Simulation summary

Crystal  Symmetry  Case  Functional  Electronic density of states near the Fermi level (within about 0.4 eV) [states/eV per atom]
monoclinic Sn₂Ge₂C  Cm, no. 8  In-on-Sn substitution (In(Sn)) (site 2 of 4), dopant: In, 25%  DFT-r2SCAN  0.116